Computed values

Task: estimate the optB88-vdW//rev-vdW-DF2 result for the reaction CH3NC(CH3)NCH2* + O* → CH3NC(CH3)NCH* + OH* on Ru(0001) (remark: the same calculation in rev-vdW-DF2 missed its lab check).
Answer: activation barrier from the separately adsorbed reactants 1.63 eV